DFT results

Ge hopping along Si⁰-Si²⁺-O at a Si(110)/SiO2 interface, model D (entry 40: Si-Si 2.34 Å, Si-O-Si 140°) at -0.1% strain | HSE06 | energy of formation relative to the atom in the silicon crystal: 2.03 eV
O–Si(IV)–O pathway for silicon migration at the interface between (110) silicon and SiO2 at a strain of +3.2% (model A, around site 1, 125° and 138° Si–O–Si angles) | r2SCAN (CP2K, relaxed) | energy of formation relative to the atom in the silicon crystal: 3.56 eV